Simulation summary

Within HSE06-D3(BJ)//r²SCAN+rVV10, the reaction O-H* + WF6 → O-WF5* + HF (first ligand exchange) on dried amorphous SiO2, with strained, exposed Si and 1.4 free OH per nm² (1.45 nm² cell) (remark: r2SCAN+rVV10 missed its lab check on barriers; may bind too strongly, as part of the slab is held; one patch of a glass that a learned potential made) is found to have an activation barrier (from the adsorbed state) of 0.90 eV and an overall barrier (largest rise from any state to a later one, desorption included) of 0.90 eV.
Within HSE06-D3(BJ)//r²SCAN+rVV10, the reaction O-H* + ZrBr4 → O-ZrBr3* + HBr (first ligand exchange) on α-Al₂O₃(0001) bearing 15.3 bridging OH per nm² (hydroxylated) (periodic cell with a 1.37 nm² cross section) (remark: r2SCAN+rVV10 missed its lab check on barriers; a higher saddle may lie on the way; no saddle was found) is found to have an activation barrier (from the adsorbed state) of 1.50 eV.
Within r²SCAN+rVV10, the etch step (*Ge)GeF3 + H2O(g) → *GeH + GeF3(OH)(g) (H2O breaking the last Ge-Ge back bond; once the site has reacted with 2 HF) on Ge(111), with one H on each top Ge atom (1.25 nm² cell) (remark: this method missed its lab check on barriers) is found to have an activation barrier (from the adsorbed state) of 2.00 eV and a transition-state energy (relative to the separated reactants) of 1.67 eV.
The reaction TaCl5 → TaCl4* + Cl* (dissociative adsorption) on bare monoclinic HfO2(-111) (1.31 nm² cell) was studied in HSE06-D3(BJ)//r²SCAN+rVV10 (remark: r2SCAN+rVV10 missed its lab check on barriers), where its activation barrier (from the adsorbed state) equals 0.46 eV, its transition-state energy (relative to the separated reactants) equals -3.32 eV and its reverse barrier equals 0.74 eV.
Within RPBE//r²SCAN+rVV10, the ligand transfer F* + HfCl4 → Cl* + HfFCl3, which hands Cl to a top Zn atom (originally bonded to 4 F and 1 O) on fluorinated wurtzite ZnO(10-10), with 11.9 F per nm² (1.34 nm² cell) (remark: r2SCAN+rVV10 missed its lab check on barriers; a higher saddle may lie on the way; the saddle may be that of another motion; the surface is metastable, as it has a lower form) is found to have an activation barrier (from the adsorbed state) of 0.38 eV, a transition-state energy (relative to the separated reactants) of 0.05 eV and a reverse barrier (from the adsorbed products) of -0.21 eV.
Within r²SCAN+rVV10, the reaction SiH4 → SiH3* + H* (dissociative adsorption) on Co(0001) clean surface (0.84 nm² slab cell) (remark: this method missed its lab check on barriers; no saddle was found; the barrier from the intact adsorbed state is unknown) is found to have an activation barrier (from the start of the path) of 0.00 eV.
The reaction Si-O + HF → Si-F + H-O of one molecule with one Si-O bond in Na₂Si₂O₅ (amorphous) (one typical bond, r = 1.67 Å, θ(Si–O–Si) = 128°, nearest neighbors of attacked Si: 4 O, of leaving O: 2 Si) was studied in r²SCAN on r²SCAN+rVV10 geometries (remark: barely checked against measurements; a learned potential made the glass; other bonds change too; probably about 0.2 eV too low, to judge by coupled cluster on molecules; the search is unsure in glasses with a metal; the highest of 2 saddles; includes the molecule's move from another atom, where it may react more easily), where its activation barrier (from the molecule's lowest state beside the bond) equals 1.67 eV.
Within r²SCAN+rVV10, the reaction Ge2H6(g) → GeH3* + GeH3* (dissociative adsorption; the two halves go to facing atoms of two dimer rows) at whichever two nearby dimer atoms give the lowest path (bare Si and bare Si) on clean Si(001)-(2×1) under +1.5% biaxial strain (2.44 nm² slab cell) (remark: this method missed its lab check on barriers; a barrierless path may exist; a spin crossing wasn't calculated; the path was followed in a higher electronic state) is found to have an activation barrier (from the adsorbed state) of 0.65 eV.
The etch step (*Ge)2(*SiH)Ge• + CCl4(g) → (*Ge)2(*SiH)GeCl + CCl3(g) (the dangling bond taking Cl from CCl4) on H-terminated Si₀.₅Ge₀.₅(100)-(2×1) with one H per dimer atom (periodic slab with a lateral area of 1.22 nm²) was studied in r²SCAN+rVV10 (remark: this method missed its lab check on barriers; one random arrangement of the alloy; semilocal DFT tends to lower or remove radicals' barriers), where its activation barrier (from the adsorbed state) equals 0.01 eV, its transition-state energy (relative to the separated reactants) equals -0.31 eV, its reverse barrier (from the adsorbed products) equals 0.91 eV and its overall barrier (largest rise from any state to a later one, desorption included) equals 0.23 eV.
The reaction H2O(g) + Cl* → OH* + HCl(g) (exchange with a surface group; the molecule's H atom bonds to the surface group's Cl atom, and the rest of the molecule stays on the surface) at a surface Ga atom on otherwise clean GaN(101̄0) surface (next to an H-covered N atom, in-plane cell area 1.32 nm²) was studied in HSE06-D3(BJ)//r²SCAN+rVV10 (remark: not checked against measurements; no saddle was found), where its activation barrier (from the adsorbed state) equals 2.87 eV.
The ligand transfer F* + SiCl2(CH3)2 → Cl* + SiFCl(CH3)2, which hands Cl to a top Al atom (originally bonded to 5 F) on (112̄0) facet of α-AlF₃ (lateral cell area of 1.39 nm²) was studied in r²SCAN+rVV10 (remark: this method missed its lab check on barriers), where its activation barrier (from the adsorbed state) equals 0.53 eV, its transition-state energy (relative to the separated reactants) equals -0.65 eV and its reverse barrier (from the adsorbed products) equals 0.47 eV.
Within r²SCAN+rVV10, the reaction N2H4 → NHNH2* + H* (dissociative adsorption) on bare Ni(111) (0.83 nm² cell) (remark: this method missed its lab check on barriers) is found to have an activation barrier (from the adsorbed state) of 0.94 eV, a transition-state energy (relative to the separated reactants) of -0.51 eV and a reverse barrier of 1.49 eV.
Within HSE06-D3(BJ)//r²SCAN+rVV10 with a ωB97M-V cluster correction, the reaction N-H* + N-AlMe(OiPr)* → (N)2Al(OiPr)* + CH4 (later ligand exchange; following N-H* + AlMe2(OiPr) → N-AlMe(OiPr)* + CH4; the grafted Al is bonded to one N and two NH2 of the surface) on β-Si₃N₄(0001) surface with 6.0 NH₂/nm² and 6.0 NH/nm² (periodic cell with a 1.50 nm² cross section) (remark: r2SCAN+rVV10 missed its lab check on barriers; a higher saddle may lie on the way; other bonds change too) is found to have an activation barrier of 1.18 eV and a reverse barrier (from the adsorbed products) of 1.34 eV.
Within r²SCAN+rVV10, the reaction C2H4(g) → C2H4* (addition to dangling bonds; one C atom bonds to each site) at the two atoms of one dimer (bare Si and bare Si) on otherwise H-covered 3C-SiC(001)-2×1 (1.52 nm² slab cell) (remark: this method missed its lab check on barriers; a spin crossing wasn't calculated; no saddle was found; the barrier from the intact adsorbed state is unknown) is found to have an activation barrier (from the start of the path) of 0.00 eV.
The ligand transfer F* + HCl → Cl* + HF, which hands Cl to a top Hf atom (originally bonded to 6 F) on a-HfOF₂ (lateral cell area of 1.39 nm²) was studied in ωB97M-V//r²SCAN+rVV10 (remark: r2SCAN+rVV10 missed its lab check on barriers; one site of one small amorphous model; the barrier may be largely the molecule's release from another site), where its activation barrier (from the adsorbed state) equals 0.72 eV, its transition-state energy (relative to the separated reactants) equals 0.21 eV, its reverse barrier (from the adsorbed products) equals 0.29 eV and its overall barrier (largest rise from any state to a later one, desorption included) equals 0.76 eV.